First-principles data

m-HfO$_2$, La$_{Hf}$–Sn$_{Hf}$ center, charge 0, spin 1/2, about C1 symmetry, nucleus: O with 1 Sn at 2.00 Å, 1 Hf at 2.09 Å, 1 O at 2.14 Å and 1 La at 2.41 Å, 2.14 Å from the atom with the most spin
functional: r2SCAN on HSE06 geometries
¹⁷O quadrupole coupling constant: 5.67 MHz
local spin population from Voronoi analysis: 0.365 electrons

the gas-phase oxidative addition Ir(hfac)(CO) + CH4 → IrH(hfac)(CH3)(CO), hfac: hexafluoroacetylacetonate
functional: ωB97X-D3(BJ)
C–H distance in the product (broken bond): 2.55 Å
Mayer bond order of the broken C-H bond in the product: 0.03
Ir-C distance in the product (new bond): 2.05 Å
product Mayer bond order for the newly created Ir–C bond: 1.01
Ir-H distance in the product (new bond): 1.53 Å
product Mayer bond order for the newly created Ir–H bond: 0.97

tetragonal zinc tin oxide Zn$_2$SnO$_4$ [P4$_1$22, no. 91], Se$_{O}$ center, site 8d, coordination Zn ×3, Sn ×1, d$_{avg}$ = 2.04 Å
functional: HSE06
minimum Se–O interatomic distance in charge state +4: 1.79 Å
distance of the Se atom from the lattice site, charge +4: 1.67 Å
minimum Se–O interatomic distance in charge state +2: 1.87 Å
distance of the Se atom from the lattice site, charge +2: 0.63 Å
minimum Se–Zn interatomic distance in charge state 0: 2.34 Å
distance of the Se atom from the lattice site, charge 0: 0.34 Å

single Ga-for-Si substitution in the surface plane of Ti$_5$Si$_3$(0001) with mixed Si/Ti termination
functional: RPBE on rescaled rev-vdW-DF2 geometries
remark: the same calculation in rev-vdW-DF2 missed its lab check on pure metals
ΔE for host + GaH$_3$(g) → host with Ga in place of one Si + 3/2 H$_2$(g) + Si(s): -0.45 eV
energy of segregation from the corresponding site 5.1 Å deep to this site (negative if favorable): -0.17 eV

polar o-phase (Pca21) Hf$_{0.5}$Zr$_{0.5}$O$_2$ (100) film with 6 layers of metal ions and vacuum on both sides, c the polar axis, planes alternately Hf and Zr, 1×2 in-plane supercell, bare, 2 Hf replaced by Sc and 1 missing O per 51 Å² cell, dopants in the middle layers
functional: one-shot HSE06 on r2SCAN+rVV10 orbitals and geometries
remark: not checked against measurements; the doped film is only metastable; the k-mesh can miss a band edge
I$_P$ at the higher-vacuum-level face (pre-doping): 8.35 eV
ionization energy of the face with the lower pre-doping vacuum level: 8.40 eV
EA on the side with the higher vacuum level before dopant incorporation: 3.05 eV
electron affinity on the side that had the lower vacuum level in the undoped film: 3.11 eV
theoretical band gap E$_g$ (counting any surface states): 5.3 eV

Pt(111) with adsorbed CH$_2$CHC
functional: RPBE//rev-vdW-DF2
remark: the same calculation in rev-vdW-DF2 missed its lab check
formation energy w.r.t. CH$_4$(g) + H$_2$(g): 3.75 eV

interstitial H in amorphous In2O3 (in cells of 150 atoms), 150-atom sample no. 5
functional: HSE06 (relaxed in HSE06) + transition-state theory with r2SCAN prefactors
remark: a learned potential made the glass; the activation energy is too high, to judge by measurements on In-Ga-Zn oxides
log10 D (cm²/s) at 100 °C, q = +1: -16.6
log10 D (cm²/s) at 200 °C, q = +1: -13.2
log10 D (cm²/s) at 300 °C, q = +1: -11.0
log10 D (cm²/s) at 400 °C, q = +1: -9.5

orthorhombic Sb$_2$Se$_3$ [Pnma, no. 62], Sc$_{Sb}$ center, 4c site, 5-fold coordinated by selenium, average site–Se distance 2.84 Å
functional: HSE06
remark: less sure for a partly filled d or f shell; a charge may not be stable
E(2+/0) - E$_{VBM}$: 0.28 eV
E$_{CBM}$ - E(2+/0): 1.17 eV